| crystal | case | theory | remark | infrared intensity I⊥ (per cell, field perpendicular to the surface plane) [km/mol] |
|---|---|---|---|---|
| OH-terminated α-cristobalite SiO2(101) with 4.9 single Si-OH groups per nm² | band of the skeletal bend at CH bonded to two C and O (mixed with the skeletal bend at Al bonded to C and three O; rock of CH3 bonded to C; one mode per cell) at the reacting site after the step O-SiMe3* + AlMe2(OiPr) → O-AlMe(OiPr)* + SiMe4 (earlier: SiMe3(NMe2) binds at O-H and loses NMe2 as HNMe2), A_cell = 1.6 nm² | DFT-PBEsol | not checked against measurements; the product may have lower forms | 2.6 |